crystal, symmetry, case, functional, remark, result
gaseous PtOF, -, name: fluorooxoplatinum, ωB97M-V//ωB97X-D3(BJ), a ground state's spin is unsure; spin-contaminated, proportion of Pt 5d character in the vertically ionised molecular orbital 55 %; proportion of F 2p character in the vertically ionised molecular orbital 28 %; proportion of O 2p character in the vertically ionised molecular orbital 16 %; root-mean-square radius of the orbital emptied on vertical ionisation 1.4 Å
amorphous InGaZnO4 cooled from the melt at 3 K/ps, -, "O atom (bonded to 2 In, 1 Ga and 1 Zn; 3.69 Å from the defect) at an O vacancy (charge +2; the missing O was bonded to 3 In; nearest metals In at 1.9 Å, In at 2.3 Å, In at 2.3 Å, Ga at 3.0 Å and Ga at 3.5 Å)", LAK on r2SCAN geometries, such values missed their lab check; a learned potential made the glass, ¹⁷O C_Q 2.13 MHz
pristine Si(100) in the p(2×2) asymmetric-dimer structure, -, "one impact of a neutral 25 eV Ar atom, incident along the normal, on a line that passes 1.79 Å from Si at the top and 0.84 Å from Si 1.4 Å below the top, slab at 0 K", r2SCAN molecular dynamics, "not checked against measurements; one trajectory, not a mean", final count N_broken of broken slab bonds 0.00
beta-Ga2O3, C2/m, "C on O's site, threefold (two tetrahedral Ga neighbors) O site, charge +4, C relaxed off the site, like an interstitial beside a vacancy, no free-carrier scattering, 1e20 defects/cm³", r2SCAN + T-matrix and Boltzmann transport, "this method missed its lab check on dopants that give free carriers; the defect's scattering is probably a little low; rough, as a distortion around the defect is nearly unstable", ⟨τph-def⁻¹⟩ at 1.5 THz (IFC perturbation only) 97 ns⁻¹; ⟨τph-def⁻¹⟩ at 2 THz (IFC perturbation only) 290 ns⁻¹; ⟨τph-def⁻¹⟩ at 3 THz (IFC perturbation only) 310 ns⁻¹; ⟨τph-def⁻¹⟩ at 4 THz (IFC perturbation only) 240 ns⁻¹; ⟨τph-def⁻¹⟩ at 6 THz (IFC perturbation only) 210 ns⁻¹